Simulation summary

[SevenNet-0 (machine-learned potential)] Al2Fe8Si in C2/m, (001) surface plane, 5.3 Å thick film: surface energy per unit area = 2.3 J/m²
[HSE06] K2CdSnS4 in C2, (100) surface, 17.7 Å film: surface energy per unit area = 0.2 J/m²
[HSE06] Ag2GeSbS4 in Pmn2_1, (110) surface plane, 10.3 Å thick film (remark: doubtful: it includes the strain energy of another functional's geometry): surface energy per unit area = -0.1 J/m²
[HSE06] Al4YMg in P-3m1, (10-10) surface plane, 14.3 Å thick film (remark: doubtful: it includes the strain energy of another functional's geometry): surface energy per unit area = 1.1 J/m²
[LDA] Ag5Cu in P-3m1, (10-10) surface, 12.3 Å film (remark: doubtful: it includes the strain energy of another functional's geometry): surface energy per unit area = 1.3 J/m²
[MS-PBEl] WNb2Si2 in P4/mbm, (100) surface plane, 9.8 Å thick film (remark: doubtful: it includes the strain energy of another functional's geometry): surface energy per unit area = 2.5 J/m²
[HSE06] Mg2CuAl in P63/mmc, (11-20) surface, 10.9 Å film (remark: doubtful: it includes the strain energy of another functional's geometry): surface energy per unit area = 0.9 J/m²
[HSE03] In3Cu2Y3 in P-62m, (10-10) surface plane, 6.5 Å thick film (remark: doubtful: it includes the strain energy of another functional's geometry): surface energy per unit area = 1.3 J/m²
[r²SCAN] Sr2HfPbO6 in P21/c, (010) surface, 8.8 Å film: surface energy per unit area = 1.2 J/m²
[HSE06] Zn3Ca2Sr2 in R-3m, (10-11) surface plane, 8.9 Å thick film (remark: doubtful: it includes the strain energy of another functional's geometry): surface energy per unit area = 0.6 J/m²
[PET-OMat-S (machine-learned potential)] InTi2N in P6_3/mmc, (11-20) surface plane, 6.1 Å thick film: surface energy per unit area = 1.8 J/m²
[PET-OMat-S (machine-learned potential)] InGa4Al in C2/m, (100) surface, 10.2 Å film: surface energy per unit area = 0.5 J/m²
[PET-OMAD-S (machine-learned potential)] PdSr2O3 in Immm, (001) surface plane, 12.7 Å thick film: surface energy per unit area = 0.6 J/m²
[r²SCAN] Zn2HgSe3 in Cc, (010) surface plane, 12.3 Å thick film: surface energy per unit area = 0.3 J/m²
[r2SCAN+SOC] MgCuSb in P63mc, (10-10) surface, 7.5 Å film (remark: doubtful: it includes the strain energy of another functional's geometry): surface energy per unit area = 0.9 J/m²
[sX-LDA] LaPt in Fm-3m, (110) surface, 12.6 Å film (remark: doubtful: it includes the strain energy of another functional's geometry): surface energy per unit area = 1.1 J/m²